First-principles data

We ran r²SCAN with HSE06 band edges on a manganese substitutional on copper in Cu2GaAlSe4 [No. 121] (remark: further charges may be stable) and found that its unpaired-spin count for q = +1 is 5.

We ran r²SCAN with HSE06 band edges on an oxygen vacancy in AgHfO(AsO4) [No. 15] (Wyck. 4e, frac. coords [0, 0.07, 0.25]) (remark: further charges may be stable; The perfect crystal gains by a distortion that a defect or a carrier set off in another calculation, so it is probably unstable at 0 K, and these numbers are for the undistorted form) and found that its unpaired-spin count for q = +2 is 0.00, its unpaired-spin count for q = +1 is 1 and its unpaired-spin count for q = 0 is 0.00.

We ran r²SCAN+rVV10 with HSE06 band edges on a silicon vacancy in Sr2Si2Se5 [No. 14] (Wyck. 4e, frac. coords [0.49, 0.02, 0.69]) (remark: further charges may be stable) and found that its unpaired-spin count for q = +2 is 0.00, its unpaired-spin count for q = 0 is 0.00, its unpaired-spin count for q = -1 is 1, its unpaired-spin count for q = -2 is 0.00, its unpaired-spin count for q = -3 is 1 and its unpaired-spin count for q = -4 is 0.00.

We ran r²SCAN+rVV10 with HSE06 band edges on an oxygen substitutional on phosphorus in BaCaMgSbP [No. 36] and found that its unpaired-spin count for q = +1 is 0.00 and its unpaired-spin count for q = 0 is 1.

When a strontium vacancy in Sr4SeS3 [No. 12] (Wyckoff 4i, at 0.37 0 0.13 in direct coordinates) is calculated with r²SCAN+rVV10 with HSE06 band edges, the unpaired-spin count for q = +2 is 0.00, the unpaired-spin count for q = -1 is 1 and the unpaired-spin count for q = -2 is 0.00.

We ran r²SCAN with HSE06 band edges on a calcium substitutional on yttrium in Gd2S3-type yttrium oxide (4c lattice site at (0.18, 0.25, 0.2) in reduced coordinates) and found that its unpaired-spin count for q = +1 is 0.00, its unpaired-spin count for q = 0 is 1 and its unpaired-spin count for q = -1 is 0.00.

When interstitial H in KCu3Te2 [C2/m] is calculated with r²SCAN with HSE06 band edges, the unpaired-spin count for q = 0 is 1 and the unpaired-spin count for q = -1 is 0.00.

We ran r²SCAN with HSE06 band edges on interstitial N in MgGeN2 [I-42d] and found that its unpaired-spin count for q = +2 is 1, its unpaired-spin count for q = +1 is 2, its unpaired-spin count for q = 0 is 1 and its unpaired-spin count for q = -1 is 0.00.